compound, system, functional, remark, result
amorphous InZnO_x (In/Zn = 1/5), "Zn atom (bonded to 3 O at 1.86 to 1.94 Å), defect-free, quenched sample 4", r²SCAN with semicore states, such values missed their lab check; a learned potential made the glass, ⁶⁷Zn C_Q 54.2 MHz
amorphous GaZnO_x (Ga/Zn = 1/5), "Zn atom (neighbours O at 1.94, 1.96 and 2.02 Å; H at 1.73 Å; nearest metal Zn at 2.89 Å; 1.73 Å from the defect) at an O vacancy holding two H (charge +2; as one H on metal and a hydroxyl; the missing O was bonded to 4 Zn; nearest metals Zn at 1.9 Å, Zn at 2.0 Å, Zn at 2.4 Å, Zn at 2.7 Å and Zn at 3.5 Å)", r²SCAN, such values missed their lab check; a learned potential made the glass, ⁶⁷Zn C_Q -10.9 MHz; η (EFG) 0.59
amorphous GaZnO_x (Ga/Zn = 1/1), "Zn atom (bonded to 4 O; 2.28 Å from the defect) at interstitial H (charge -1; as H on metal; nearest metals Zn at 1.7 Å, Zn at 1.8 Å, Zn at 2.3 Å, Zn at 2.4 Å and Zn at 2.7 Å)", LAK on r²SCAN geometries, such values missed their lab check; a learned potential made the glass; usually not the lowest form at this charge; includes a lasting rearrangement of the glass, ⁶⁷Zn C_Q 12.0 MHz
amorphous GaZnO_x (Ga/Zn = 1/2), "Zn atom (bonded to 4 O at 1.90 to 2.08 Å), defect-free, quenched sample 3", LAK on r²SCAN geometries, such values missed their lab check; a learned potential made the glass, ⁶⁷Zn C_Q -22.1 MHz
amorphous GaZnO_x (Ga/Zn = 2/1), "Zn atom (bonded to 4 O; 3.54 Å from the defect) at interstitial H (charge +1; as a hydroxyl; nearest metals Ga at 2.5 Å, Zn at 2.6 Å, Ga at 3.2 Å, Zn at 3.3 Å and Ga at 3.3 Å)", LAK on r²SCAN geometries, such values missed their lab check; a learned potential made the glass; includes a lasting rearrangement of the glass, ⁶⁷Zn C_Q 47.0 MHz
non-crystalline In–Ga–Zn oxide with [In]:[Ga]:[Zn] = 1:3:6, "Zn atom (bonded to 4 O and 1 H; to 4 O without the defect; 2.00 Å from the defect) at interstitial H (charge -1; as H on metal; nearest metals Zn at 1.7 Å, Zn at 1.9 Å, Zn at 2.0 Å, Zn at 3.1 Å and Zn at 3.4 Å)", r²SCAN, such values missed their lab check; a learned potential made the glass; usually not the lowest form at this charge; includes a lasting rearrangement of the glass, ⁶⁷Zn C_Q -25.6 MHz; η (EFG) 0.53
amorphous In-Zn oxide (In:Zn = 1:2), "Zn atom (bonded to 4 O; 2.87 Å from the defect) at an O vacancy (charge 0; the missing O was bonded to 3 Zn; nearest metals Zn at 1.5 Å, Zn at 1.7 Å, Zn at 1.7 Å, Zn at 2.9 Å and Zn at 3.2 Å)", r²SCAN, such values missed their lab check; a learned potential made the glass, ⁶⁷Zn C_Q -21.3 MHz; η (EFG) 0.28
non-crystalline In–Ga–Zn oxide with [In]:[Ga]:[Zn] = 2:1:3, "Zn atom (bonded to 4 O; to 5 O without the defect; 2.34 Å from the defect) at an O vacancy holding one H (charge +1; as H on metal; the missing O was bonded to 3 In and 1 Zn; nearest metals In at 2.0 Å, Zn at 2.3 Å, In at 2.4 Å, In at 2.5 Å and Zn at 2.8 Å)", LAK on r²SCAN geometries, such values missed their lab check; a learned potential made the glass, ⁶⁷Zn C_Q -20.6 MHz
non-crystalline In–Ga–Zn oxide with [In]:[Ga]:[Zn] = 1:2:1, "Zn atom (bonded to 4 O; to 5 O without the defect; 3.66 Å from the defect) at an O vacancy holding one H (charge -1; as H on metal; the missing O was bonded to 1 In and 2 Ga; nearest metals Ga at 1.9 Å, Ga at 1.9 Å, Zn at 3.0 Å, Ga at 3.1 Å and Ga at 3.2 Å)", LAK on r²SCAN geometries, "such values missed their lab check; a learned potential made the glass; it may ionize in a larger cell; metals trap two of the electrons, and in HSE06 such forms are almost never as stable as charge +1; includes a lasting rearrangement of the glass", ⁶⁷Zn C_Q -19.6 MHz
amorphous InZnO_x (In/Zn = 2/1), "Zn atom (bonded to 4 O; 3.72 Å from the defect) at interstitial H (charge -1; as H on metal; nearest metals Zn at 1.6 Å, Zn at 2.4 Å, In at 2.7 Å, In at 3.3 Å and In at 3.4 Å)", LAK on r²SCAN geometries, such values missed their lab check; a learned potential made the glass; usually not the lowest form at this charge, ⁶⁷Zn C_Q -18.5 MHz
amorphous InZnO_x (In/Zn = 1/3), "Zn atom (bonded to 4 O at 1.94 to 2.07 Å) (the lower in coupling of 2 such), defect-free, quenched sample 5", r²SCAN with semicore states, such values missed their lab check; a learned potential made the glass, ⁶⁷Zn C_Q -16.4 MHz